How well do first-principles methods describe MoBr3 (P63/mcm)?

Density. Experiment gives 4.89 g/cm³ (hexagonal, 298 K). Calculations give 4.85 g/cm³ with r2SCAN+rVV10, 4.26 g/cm³ with r2SCAN+U, 4.979 g/cm³ with PBE+D3(BJ) and 4.66 g/cm³ with r2SCAN+U+rVV10.